Computed values

Formula  Symmetry  Theory  Wavelength (dip in reflectance) [nm]  Reflectance (dip in reflectance) [%]
molybdenum arsenide (MoAs$_4$)  C2/c  DFT-r2SCAN  600  43
ErPt2Sn  P63/mmc  DFT-r2SCAN  460  32
hafnium iridium silicide (HfIr$_2$Si$_2$)  P4/nmm  DFT-r2SCAN  570  44
intermetallic Ba$_2$Pt$_2$Sn  Immm  DFT-r2SCAN  740  44
Zr5Ru6Sb  Immm  DFT-r2SCAN  660  49
intermetallic Rh$_6$Zn$_5$Ga  Cmmm  DFT-r2SCAN  620  45
hafnium gold boride (HfAuB)  Cmcm  DFT-r2SCAN  450  43
intermetallic CaYRh$_4$Sn$_2$  P$\bar{6}$m2  DFT-r2SCAN  540  51
intermetallic Sr$_2$Ag$_3$GaAl$_4$  P$\bar{4}$m2  DFT-r2SCAN  420  47
La2MgRh4Ge3  P-4m2  DFT-r2SCAN  670  46
intermetallic Ba$_2$Pt$_4$AgGa$_3$  P$\bar{4}$m2  DFT-r2SCAN  440  42
Os2B3  P63/mmc  DFT-r2SCAN  610  36
intermetallic TiRhPdCu  F$\bar{4}$3m  DFT-r2SCAN  630  47
Sc$_2$PTe  P6$_3$/mmc  DFT-r2SCAN  480  32
HfWAl6  P4/mmm  DFT-r2SCAN  550  50
yttrium nickel iridium silicide (Y$_2$NiIrSi$_4$)  Amm2  DFT-r2SCAN  650  46
Ba2Ni4InSn  P-3m1  DFT-r2SCAN  660  46
intermetallic ScMg$_2$Ru  Immm  DFT-r2SCAN  570  55
rutile-type IrO$_2$  -  DFT-r2SCAN  520  12
intermetallic FeCo$_2$  Cmcm  DFT-r2SCAN  530  51
MgAg  Pnma  DFT-r2SCAN  520  63
Hf$_6$SiBi$_2$  P$\bar{6}$2m  DFT-r2SCAN  410  34
intermetallic YAgAu$_2$Ga$_2$  P$\bar{3}$m1  DFT-r2SCAN  400  42
intermetallic Sr$_3$Au$_3$In$_8$  Immm  DFT-r2SCAN  620  61